First-principles data

* Ta3MoSnP3 (Amm2), on the lattice of Ta3MoAsP3: PBEsol computed E_gap 0.00 eV
* double perovskite Ba₂LuSbO₆: r²SCAN computed E_gap 4.40 eV
* rhombohedral Ga₄C₃ (gallium carbide) (R3̄m, #166), fixed Al₄C₃ cell: PBEsol computed E_gap 0.63 eV
* MgLa2SiO6 (R-3): HISS computed E_gap 6.20 eV